| Crystal | Symmetry | Functional | Remark | Formation energy from the elements [eV per atom] |
|---|---|---|---|---|
| W5Ru3 | P4/mmm | GGA-PBEsol | - | 0.29 |
| ScNaS2 | R-3m | rSCAN | doubtful: it includes the strain energy of another functional's geometry | -2.04 |
| VReSb4 | Cm | TM | - | -0.02 |
| ordered Ta0.5Nb0.5CoSi0.25Ge0.75 | I-42m | WC | doubtful: it includes the strain energy of another functional's geometry | -0.60 |